First-principles data

| formula | case | method | remark | highest filled level relative to the vacuum (on the atom's side) [eV] | lowest empty level relative to the vacuum (on the atom's side) [eV] |
|---|---|---|---|---|---|
| one niobium atom on free-standing monolayer 1H-WSe2 with a vacancy of one tungsten and three of its selenium neighbours (cut from the upper face) | deposited from above, final relaxed position, 77 atoms in the periodic sheet | r2SCAN+rVV10 | - | -5.38 | -5.24 |
| single Li atom on suspended monolayer h-BN with a B monovacancy, 4% biaxial tension applied | as adsorbed, periodic sheet model with 71 atoms | r2SCAN+rVV10 | - | -5.81 | -4.68 |
| single Pb atom on freestanding monolayer 1H-MoTe2 with a V_Mo defect | as adsorbed, periodic sheet model with 62 atoms | r2SCAN+rVV10 | - | -4.59 | -4.23 |
| one Ca atom on a free-standing octahedral (1T) PtSe2 monolayer missing one Se atom from the upper face and a nearest Se atom from the lower face | as adsorbed, periodic sheet model with 46 atoms | r2SCAN+rVV10 | - | -4.98 | -4.37 |
| one Ga atom on a free-standing octahedral (1T) PtSe2 monolayer missing one Se atom from the upper face and a nearest Se atom from the lower face | as adsorbed, periodic sheet model with 46 atoms | r2SCAN+rVV10 | - | -5.37 | -4.98 |
| single Sr atom on suspended 1H-MoS2 monolayer with a 21.8° 5-7 tilt grain boundary having Mo-Mo bonds | as adsorbed, periodic sheet model with 120 atoms | r2SCAN+rVV10 | the cell has a second, opposite boundary | -4.86 | -4.63 |